With RPBE, we obtain for an isolated sheet of hafnium vanadium sulfide (HfVS$_4$) an average DOS within approximately ±0.2 eV of the Fermi level of 0.481 states/eV per atom, a spin polarization near the Fermi level of 95.65 % and a largest on-site spin moment of 1.260 μB.
With GGA-PBE, we obtain for hexagonal lanthanum ruthenium silicide (LaRu$_3$Si$_2$) (space group P6/mmm) (-0.8% equibiaxial strain in (0001)) an average DOS within approximately ±0.2 eV of the Fermi level of 1.021 states/eV per atom, a strain energy per atom of 1.579 meV/atom and a direction-averaged in-plane stress σ$_{ip}$ (positive for tension) of -1.753 GPa.
With r²SCAN+rVV10, we obtain for cubic Ni$_3$Pd intermetallic (space group Fm-3m) an average DOS within approximately ±0.2 eV of the Fermi level of 1.025 states/eV per atom, an average Fermi velocity of 3.501 10⁵ m/s, a spin polarization near the Fermi level of -74.65 % and a largest on-site spin moment of 0.795 μB.
Calculations on rhombohedral Cd$_5$Sn intermetallic (space group R32) with optB88-vdW (remark: doubtful: the k-mesh, or the interpolation on it, may be too coarse) yield an average DOS within approximately ±0.2 eV of the Fermi level of 0.423 states/eV per atom.